Simulation summary

Calculations on the reaction Ta-O-H* + ZnEt2 → Ta-O-ZnEt* + C2H6 (next cycle's ligand exchange; following O-H* + TaCl5 → O-TaCl4* + HCl and then O-TaCl4* + H2O → O-TaCl3(OH)* + HCl and then O-TaCl3(OH)* + H2O → O-TaCl2(OH)2* + HCl and then O-TaCl2(OH)2* + H2O → O-TaCl(OH)3* + HCl and then O-TaCl(OH)3* + H2O → O-Ta(OH)4* + HCl; the grafted Ta is bonded to one O and one OH of the surface) on α-cristobalite SiO2(101) with 4.9 single silanols per nm² (1.63 nm² cell) with HSE06-D3(BJ)//r²SCAN+rVV10 yield a calculated thin-slab band gap including surface states before the reaction of 6.97 eV, a top of the slab's occupied states referenced to vacuum before the step of -8.42 eV, a vacuum-aligned lowest empty level of the slab before the surface reaction of -1.46 eV, a calculated thin-slab E_g including surface states after reaction and desorption of any gaseous byproduct of 5.38 eV, an E_HOMO − E_vac of the slab after the reaction step with any gaseous product removed of -6.88 eV and a position of the reacted slab's lowest empty electronic state relative to E_vac after release of any product gas of -1.50 eV.
Calculations on the reaction O-H* + O-Zr(OH)3* → (O)2Zr(OH)2* + H2O (condensation; following O-H* + ZrCl4 → O-ZrCl3* + HCl and then O-ZrCl3* + H2O → O-ZrCl2(OH)* + HCl and then O-ZrCl2(OH)* + H2O → O-ZrCl(OH)2* + HCl and then O-ZrCl(OH)2* + H2O → O-Zr(OH)3* + HCl; the grafted Zr is bonded to one O and two OH of the surface) on hydroxylated α-Al2O3(0001), with 15.3 bridging OH per nm² (1.37 nm² supercell) with HSE06-D3(BJ)//r²SCAN+rVV10 yield a calculated thin-slab band gap including surface states before the reaction of 5.78 eV, a top of the slab's occupied states referenced to vacuum before the step of -6.69 eV, a vacuum-aligned lowest empty level of the slab before the surface reaction of -0.91 eV, a calculated thin-slab E_g at the TS including surface states of 5.85 eV, a calculated thin-slab E_g including surface states after reaction and desorption of any gaseous byproduct of 5.83 eV and an E_HOMO − E_vac of the slab after the reaction step with any gaseous product removed of -6.82 eV.